Q: What does r2SCAN+rVV10 give for a wurtzite Al<sub>0.67</sub>Sc<sub>0.33</sub>N(0001) capacitor with short-circuited Pt(111) electrodes (t = 8 cation planes, chain-ordered alloy with zigzag chains of the less abundant cation, fcc Pt lattice-matched to the film by strain, abrupt single-domain model, top interface with a complete Ga layer in place of the film's outermost cations, P away from the top interface) (remark: not checked against measurements)?
A: The out-of-plane zero-field polarization of the structure in the film's middle (counted from the layered hexagonal structure) is 109.6 μC/cm², the electric displacement field in the film's middle is 111.3 μC/cm², the out-of-plane strain in the film's middle (relative to the bulk at the same in-plane lattice) is 0.4 % and the mean out-of-plane polar cation-anion offset in the bulk is 0.50 Å.